- V2Os (P-3m1): SOGGA11 (remark: without LO-TO splitting) top optical phonon 304 cm-1
- TaMoCo (P3m1): MACE-MPA-0 (machine-learned potential) (remark: without LO-TO splitting) top optical phonon 196 cm-1
- Mg$_3$CdN$_2$O (P4/mmm): CHGNet 0.3.0 (machine-learned potential) (remark: without LO-TO splitting) top optical phonon 553 cm-1
- CaRu$_2$BSi$_2$ (P4/mmm): PET-OMAD-S (machine-learned potential) (remark: without LO-TO splitting) top optical phonon 627 cm-1